Calculated properties

[r2SCAN] Pt4CuB2 [P-3m1], (10-10) surface plane: work function = 5.28 eV
[r2SCAN] Ni3Rh2 [Immm], (001) surface plane: work function = 4.61 eV
[r2SCAN] LaRh2Si2 [I4/mmm], (001) surface plane, same facet, different termination: work function = 2.26 eV
[r2SCAN] Fe5Pt4Au [P4/m], (110) surface: work function = 4.48 eV